With GGA-PBEsol, we obtain for P in place of Si at the CSL interface of tetragonal MoSi2(110) with β-Si3N4(0001) (one solute atom per 0.53 nm², matched at 3:1 surface cells, rotated by 29.9°, Si3N4 strained by 3.1% and 2.8%) (remark: not checked against measurements; an idealized interface, with no sites tried inside the Si3N4) a solute segregation energy to the energetically preferred site from a substitutional site in bulk MoSi2 (negative if bound) of -0.68 eV. Calculations on Mo-site Cu at the commensurate tetragonal MoSi2(110)/TiN(111) heterointerface, N-terminated on the TiN side (substituting on the most compressed Mo site, one solute atom per 0.71 nm², matched at 4:9 surface cells, rotated by 0.1°, TiN strained by 0.9% and 0.6%) with r²SCAN (remark: not checked against measurements; an idealized interface, with no sites tried inside the TiN) yield an E_seg relative to a substitutional site in bulk MoSi2 (negative if bound) of -0.82 eV. Calculations on Ta occupying Si sites at the (211) twin boundary of C11b MoSi2 (substituting for Si 1.2 Å from the boundary plane, one solute atom per 0.85 nm²) with r²SCAN (remark: not checked against measurements) yield an E_seg relative to a substitutional site in bulk MoSi2 (negative if bound) of -1.03 eV. Calculations on substitutional Al on a Mo site at the tetragonal MoSi2(110)/bilayer-graphene coincidence interface (one solute atom per 0.71 nm², matched at 4:13 surface cells, rotated by 13.9°, graphene strained by 2.1% and 1.8%) with rev-vdW-DF2 (remark: not checked against measurements; an idealized interface, with no sites tried inside the graphene) yield a solute segregation energy to the energetically preferred site from a substitutional site in bulk MoSi2 (negative if bound) of -2.96 eV. Calculations on an S atom replacing Si at the coincident-lattice interface between tetragonal MoSi2(110) and the Si-terminated (111) face of 3C-SiC (substituting for Si 1.0 Å from the interface plane, one solute atom per 0.71 nm², matched at 4:9 surface cells, rotated by 0.1°, SiC strained by -2% and -2.3%) with r²SCAN (remark: not checked against measurements; an idealized interface, with no sites tried inside the SiC) yield an E_seg relative to a substitutional site in bulk MoSi2 (negative if bound) of -1.84 eV. Calculations on Cl occupying Si sites at the coincidence-lattice interface of tetragonal MoSi2(110) against N-terminated TaN(0001) (WC structure) (one solute atom per 0.71 nm², matched at 4:9 surface cells, rotated by 0.1°, TaN strained by 2.8% and 2.5%) with GGA-PBEsol (remark: not checked against measurements; an idealized interface, with no sites tried inside the TaN) yield a solute segregation energy to the energetically preferred site from a substitutional site in bulk MoSi2 (negative if bound) of -2.47 eV.